Calculations on a neutral Se-site vacancy (V_Se) in Ca3CdZnAs2Se2 (R3m, rhombohedral) with r2SCAN yield a net moment change per monovacancy (ΔM_vac) of 0.00 μ_B.

Calculations on a neutral O-site vacancy (V_O) in Ag4Ru4O13 (F-43m, cubic) with r2SCAN yield a net moment change per monovacancy (ΔM_vac) of 2.01 μ_B.

With r2SCAN+rVV10, we obtain for a neutral Te-site vacancy (V_Te) in LiBa4BiTe3 (Pmmn, orthorhombic) a net moment change per monovacancy (ΔM_vac) of 0.00 μ_B.

Calculations on a neutral I-site vacancy (V_I) in KBa2BiI2 (R-3m, rhombohedral) with r2SCAN+rVV10 yield a net moment change per monovacancy (ΔM_vac) of 1 μ_B.

With r2SCAN+U, we obtain for a neutral O vacancy in MnSb2O6 (P321) a net moment change per monovacancy (ΔM_vac) of 0.00 μ_B.

Calculations on a neutral Si vacancy in V2SiO4 (Pmma) with r2SCAN yield a net moment change per monovacancy (ΔM_vac) of 0.08 μ_B.

Calculations on a neutral Se-site vacancy (V_Se) in Lu2ZnSe4 (P63mc, hexagonal) with r2SCAN+rVV10 yield a net moment change per monovacancy (ΔM_vac) of 0.00 μ_B.

Calculations on a neutral Se vacancy in MgMo3Se4 (P1) with r2SCAN yield a net moment change per monovacancy (ΔM_vac) of 0.00 μ_B.

With r2SCAN+D4, we obtain for a neutral S-site vacancy (V_S) in tungsten monosulfide (P63/m, hexagonal) a net moment change per monovacancy (ΔM_vac) of 0.00 μ_B.

Calculations on a neutral N-site vacancy (V_N) in MnNi8Zn3N3 (Pmmm, orthorhombic) with r2SCAN yield a net moment change per monovacancy (ΔM_vac) of 0.14 μ_B.

Calculations on a neutral O-site vacancy (V_O) in Tl2Ag5O6 (P-31m, trigonal) with r2SCAN yield a net moment change per monovacancy (ΔM_vac) of 0.00 μ_B.

Calculations on a neutral O-site vacancy (V_O) in Zr24IrO47 (P1, triclinic) with PBEsol yield a net moment change per monovacancy (ΔM_vac) of 0.00 μ_B.